Computed values

Crystal	Space group	Functional	Remark	Mean electron mass [m_e]
PtS2O8	C2/m	r2SCAN+D3(BJ)	doubtful: it relaxed to a cell whose proportions differ from the given one's by over 8%	2.34
B2Al2PAs3	Cm	r2SCAN	doubtful	0.26
CuHg2AlTe4	Cm	r2SCAN	-	0.05
KLi2F3	Immm	mBEEF	-	0.67
MgBeSe2	I-42d	AK13	-	0.48
CuYGeS4	I-4	TASK	-	0.56
Sr4TeSe3	Pmmm	r2SCAN+D3(BJ)	doubtful	0.38
Mg4GeS2O3	Cm	PBEsol	-	0.47